Computed values

1. Al₁₅AgNi₂Ti₃ in Cm, #8: EAM (force field) (remark: doubtful: it relaxed to a cell whose proportions differ from the given one's by over 8%) V/N 16 A^3/atom